DFT results

* La₂PtPdP₂ [P-6m2]: HSE06 hybrid DFT DOS within ~0.2 eV of EF 0.198 states/eV per atom
* Ru2CuAl3 [Cmmm]: HSE06 hybrid DFT DOS within ~0.2 eV of EF 0.212 states/eV per atom
* VZn₃ [Pm-3m]: DFT (PBEsol) DOS within ~0.2 eV of EF 0.474 states/eV per atom, mean Fermi velocity ⟨vF⟩ 3.750 10⁵ m/s, intraband plasma frequency ωp (isotropic average) 3.978 eV, directionally averaged resistivity–mean free path product 14.25 10⁻¹⁶ Ω m²
* CaLaIrIn [Amm2]: r2SCAN meta-GGA DOS within ~0.2 eV of EF 0.579 states/eV per atom, mean Fermi velocity ⟨vF⟩ 3.804 10⁵ m/s, intraband plasma frequency ωp (isotropic average) 3.282 eV, directionally averaged resistivity–mean free path product 21.52 10⁻¹⁶ Ω m²
* Si₃C [P3m1]: DFT (PBEsol) DOS within ~0.2 eV of EF 0.251 states/eV per atom, mean Fermi velocity ⟨vF⟩ 5.556 10⁵ m/s, intraband plasma frequency ωp (isotropic average) 3.959 eV, intraband plasma frequency ωp (E ∥ ab) 4.454 eV, c-axis unscreened plasma energy 2.714 eV, directionally averaged resistivity–mean free path product 18.85 10⁻¹⁶ Ω m²
* PdNiGe [P4/nmm]: BEEF-vdW DOS within ~0.2 eV of EF 0.189 states/eV per atom
* Ca3CuSn2 [P4/mmm]: r2SCAN+SOC DOS within ~0.2 eV of EF 0.446 states/eV per atom
* CrNi₂Ag [P4/mmm], at p = 5 GPa: r2SCAN+SOC DOS within ~0.2 eV of EF 0.822 states/eV per atom, mean Fermi velocity ⟨vF⟩ 3.425 10⁵ m/s
* vanadium(IV) sulfide (VS₂) [P6₃mc]: DFT (PBEsol) DOS within ~0.2 eV of EF 0.563 states/eV per atom, DOS spin polarization near EF 4.12 %, maximum spin magnetic moment on a single atom 0.642 μ_B
* TcPd2PtO6 [Cmmm]: r2SCAN+rVV10 DOS within ~0.2 eV of EF 0.572 states/eV per atom
* TaNi₃ [Pm-3n]: r2SCAN+rVV10 DOS within ~0.2 eV of EF 0.874 states/eV per atom
* Ga₂AlAsSb₂ [P3m1]: DFT (PBEsol) DOS within ~0.2 eV of EF 0.038 states/eV per atom, VRH shear modulus G 31.72 GPa, Young's modulus (Voigt–Reuss–Hill average) 80.06 GPa, elastic constant C11 101.8 GPa, elastic constant C12 34.50 GPa, elastic constant C13 29.49 GPa
* AuF2 [Cmce], +2% uniaxial strain along [001], other dimensions held: LDA (VWN) DOS within ~0.2 eV of EF 0.476 states/eV per atom
* ordered YSi₀.₇₅Ge₀.₂₅ [Cm]: DFT-LDA DOS within ~0.2 eV of EF 0.531 states/eV per atom
* Y3LiCu2 [P4/mmm]: r2SCAN+D3(BJ)+SOC DOS within ~0.2 eV of EF 0.641 states/eV per atom
* ordered EuS₀.₂₅Te₀.₇₅ [C2/m]: r2SCAN meta-GGA DOS within ~0.2 eV of EF 1.374 states/eV per atom, DOS spin polarization near EF 99.79 %, maximum spin magnetic moment on a single atom 6.907 μ_B